Calculated properties

orthorhombic Co1 Cu3 Rh2 Si6 Zr3 (F222, no. 22) by MACE-MPA-0 (machine-learned potential) → bulk modulus 163 GPa
Rb2SrZn2Se3S (Cm) by MACE-MPA-0 (machine-learned potential) → bulk modulus 20 GPa
monoclinic ordered Cd0.8Zn0.2Se0.2Te0.8 (Cm, no. 8) by Stillinger-Weber (force field) → bulk modulus 47 GPa
Be2CuGaS4 (I-42m) by DFT (r2SCAN) → bulk modulus 93 GPa
rock-salt GaAs (Fm-3m) by DFT (r2SCAN) → bulk modulus 84 GPa; vs measured: GaAs (phase not stated): bulk modulus = 76.7 GPa (78 K, adiabatic)
orthorhombic Ga4 Pd1 Sr1 (Cmcm, no. 63) by DFT (r2SCAN) → bulk modulus 65 GPa
tetragonal ordered TiTa0.5Nb0.5Al6 (P4/mmm, no. 123) by hybrid DFT (HSE06) → bulk modulus 126 GPa
trigonal ordered Cs0.5K0.5S0.5Se0.5 (P3m1, no. 156) by DFT (PBEsol) → bulk modulus 16 GPa
orthorhombic Mo1 Nb1 S8 Ta1 Zr1 (Pmm2, no. 25) by rVV10 → bulk modulus 50 GPa
hexagonal Au1 Cu1 Ga2 O4 (P-6m2, no. 187) by MACE-MPA-0+D3(BJ) (machine-learned potential) → bulk modulus 136 GPa
InSiCN (P3m1) by MACE-MPA-0+D3(BJ) (machine-learned potential) → bulk modulus 168 GPa
monoclinic Ag1 Se4 Te1 (P2/c, no. 13) by PET-OMAD-S (machine-learned potential) (remark: doubtful: it relaxed to a cell whose proportions differ from the given one's by over 8%) → bulk modulus 41 GPa